Calculations on CaMg2(PO4)2 [No. 147] with r2SCAN yield a volume of 13 Å³ per atom.
With r2SCAN+rVV10, we obtain for La3BiN [No. 194] an electrons per atom (filled shells, Bi 6p) of 3.6, a band centre from the Fermi level (filled shells, Bi 6p) of -2.66 eV, an electrons per atom (filled shells, N 2p) of 3.8 and a band centre from the Fermi level (filled shells, N 2p) of -3.53 eV.
With r2SCAN, we obtain for Pd2Ag [No. 12] a mean Bader basin volume (Pd) of 15.8 Å³ and a mean Bader basin volume (Ag) of 15.4 Å³.
Calculations on Ba2Pd3CuSb4 [No. 115] with r2SCAN yield a plasma frequency of 3.94 eV, a rms Fermi velocity of 5.58 ×10⁵ m/s, a resistivity times mean free path of 18.8 ×10⁻¹⁶ Ω m², a lowest plasma frequency of 2.79 eV, a highest plasma frequency of 4.40 eV and a resistivity times mean free path along best axis of 15.4 ×10⁻¹⁶ Ω m².
Calculations on C3H7NNiO7 [No. 19] with r2SCAN+U+rVV10 yield a mean Bader basin volume (N) of 12.1 Å³, a mean Bader basin volume (H) of 3.8 Å³, a mean Bader basin volume (Ni) of 8.8 Å³, a mean Bader basin volume (C) of 6.3 Å³ and a mean Bader basin volume (O) of 15.1 Å³.
Calculations on SrPdPtIn5 [Imm2] with r2SCAN yield a reflectance (450 nm) of 59 %, a reflectance (550 nm) of 66 %, a reflectance (633 nm) of 68 % and a reflectance (650 nm) of 68 %.
With r2SCAN, we obtain for YNi3Si [No. 99] a permittivity at 633 nm (ε1) of -8.3 and a permittivity at 633 nm (ε2) of 20.
Calculations on SnNbSe2 [No. 187] with r2SCAN yield an electrons per atom (filled shells, Se 4p) of 4.3 and a band centre from the Fermi level (filled shells, Se 4p) of -3.54 eV.